First-principles data

DFT-r2SCAN predicts that hexagonal Ru5Cr (space group P-62m, #189) has a formation enthalpy of 0.07 eV per atom.
DFT-PBEsol predicts that tetragonal Mg4Ca3 (space group I4/mmm, #139) has a volume per atom of 29.4 Å³ per atom.
r2SCAN+D4 predicts that double perovskite BiLuSr2O6 has a volume per atom of 14.4 Å³ per atom.
DFT-PBEsol predicts that a (100) slab of tetragonal InTl4Br5 (space group I4/m, #87) (20.7 Å film) has a surface energy σ of 0.10 J m⁻².
DFT-PBEsol predicts that Sr8MgIn2 (space group Immm) has a K_0 of 18 GPa.
r2SCAN+rVV10 gives monoclinic Sn3Cl8 (space group P21/c, #14) a formation enthalpy of -1.18 eV per atom.
DFT-PBEsol gives the (10-10) surface of CsKNaP (space group P-3m1) (9.0 Å film) a surface energy σ of 0.27 J m⁻².
DFT-HSE06 gives the (100) surface of MgY4In3 (space group I4/mmm) (5.2 Å film) (remark: doubtful: it includes the strain energy of another functional's geometry) a surface energy σ of 1.03 J m⁻².
DFT-HSE06 gives orthorhombic Co2MoTi3Si3 (space group Amm2, #38) an electronic DOS in a window of about ±0.4 eV centered on the Fermi energy of 0.356 states/eV per atom.
DFT-PBEsol predicts that a neutral cadmium monovacancy (VCd) (site 1 of 3) in monoclinic Zn3Cd3Mg2S8 (space group Pm, #6) (32-atom cell, from the pure elements) (remark: doubtful) has a formation energy E_f of 3.99 eV.
DFT (LDA) gives monoclinic Ga3Ni2Ca3 (space group C2/m, #12) (remark: doubtful: it includes the strain energy of another functional's geometry) a formation enthalpy of -0.45 eV per atom.
r2SCAN+D3(BJ) predicts that hexagonal YFrO2 (space group P63/mmc, #194) has a volume per atom of 19.0 Å³ per atom.
MACE-MPA-0+D3(BJ) (machine-learned potential) gives sulfur incorporated on the chlorine sublattice (SCl) in monoclinic ZrCl2I2 (space group P2/c, #13) (1 in 12) a substitution energy of 1.44 eV.
N12 predicts that arsenic incorporated on the nickel sublattice (AsNi) in tetragonal Ni2ZrSi2 (space group I4/mmm, #139) (1 in 10) (remark: doubtful: it includes the strain energy of another functional's geometry) has a substitution energy of 2.51 eV.
DFT-PBEsol gives Al substituting for Cu in La2CuO4 (space group Cmce) (1 in 4) an electronic DOS in a window of about ±0.4 eV centered on the Fermi energy of 0.088 states/eV per atom.
DFT-r2SCAN gives P substituting for Se (next to 1 Ag, 2 Al and 1 Sn) in AgAlSnSe4 (space group Imma) (1 in 16) a computed E_LUMO − E_HOMO of 0.000 eV.